Calculated properties

r2SCAN run on Hf8C5N3 in R-3m, neutral C vacancy (site 2 of 3), 32-atom cell finished: N(E) within ~0.4 eV of EF = 0.213 states/eV per atom
PBEsol run on Ba2VS4 in I4/mmm, substitutional Fe on the vanadium site, 1 in 5 (remark: doubtful) finished: substitution energy E_sub = 2.10 eV
AM05 run on (100)-oriented V3W2Mo3 surface in Immm, 4.6 Å film finished: vacuum work function = 3.46 eV
r2SCAN run on (001)-oriented K2TlVSe4 surface in I-42m, 19.1 Å film finished: electron affinity (EA) = 4.43 eV
HSE06 run on LaYGaAl in F-43m, Zn substituting for Al, 1 in 16 finished: N(E) within ~0.4 eV of EF = 0.347 states/eV per atom
vdW-DF3-opt1 run on TaCoTe2 in P2_1/c, substitutional Se on the Te site (5-fold site), 1 in 16 finished: N(E) within ~0.4 eV of EF = 0.705 states/eV per atom
r2SCANh run on MgCu2P2O8 in P1, neutral Cu vacancy (site 2 of 2), 26-atom cell finished: theoretical largest spacing between adjacent energy levels near the Fermi level = 3.542 eV, theoretical energy of the lowest unoccupied state relative to the highest occupied state = 0.434 eV, net spin magnetisation per cell = 1 Bohr magnetons, maximum spin magnetic moment on a single atom = 0.845 Bohr magnetons
PBEsol run on Hf3Cu2Zn9 in C2/m, neutral O in an interstitial position, 28-atom cell finished: N(E) within ~0.4 eV of EF = 0.378 states/eV per atom
PET-OMat-S (machine-learned potential) run on CoPt5Ni6 in Immm finished: volume = 13.0 Å3/atom
PBEsol run on Ba3LaO4 in I4/mmm, (100) surface, 10.7 Å film finished: vacuum work function = 2.23 eV
HSE06 run on TiV5 in C2/m, substitutional Sc on the Ti site, 1 in 4 finished: substitution energy E_sub = 0.57 eV
vdW-DF3-opt1 run on Rh5Pt3 in P4/mmm finished: N(E) within ~0.2 eV of EF = 1.696 states/eV per atom
r2SCAN+rVV10 run on BeTlCl3 in C2/m, (110) surface, 13.6 Å film finished: electron affinity (EA) = 2.53 eV
rVV10 run on TiNbCAs in P6_3mc, neutral As interstitial, 32-atom cell, from the pure elements (remark: doubtful: it includes the strain energy of another functional's geometry) finished: defect formation enthalpy ΔHf = 6.63 eV
HSE06+D3 run on BiSb5Se9 in P31m finished: D_calc = 6.030 g cm⁻³, mean nearest-neighbour (NN) spacing = 2.804 Å, unit-cell parameter a = 6.973 Å, c = 9.997 Å, mean nearest-neighbour (NN) distance of bismuth for a coordination number of 6 = 2.940 Å, mean nearest-neighbour (NN) distance of antimony for a coordination number of 6 = 2.878 Å
TM run on HfPd3, (0001)-oriented film, about 12 Å thick, with Pt for the outermost Pd finished: N(E) within ~0.2 eV of EF = 0.260 states/eV per atom